Computed values

When an O atom (bonded to 3 In and 1 Zn; 3.86 Å from the defect) at interstitial H (charge -1; as H on metal; nearest metals Zn at 1.6 Å, Zn at 2.6 Å, Ga at 2.7 Å, Zn at 3.1 Å and In at 3.1 Å) in amorphous InGaZnO4 of low density (5.24 g/cm³) is calculated with r2SCAN (remark: not checked against measurements; a learned potential made the glass; usually not the lowest form at this charge; without the cell's charged background, about 0.2 eV higher per unit of positive charge; with the core hole its sign may differ), the initial-state O 1s binding-energy shift (relative to its element's mean in the defect-free film) is 0.29 eV and the initial-state O 1s binding-energy shift (relative to the same atom without the defect) is 0.02 eV.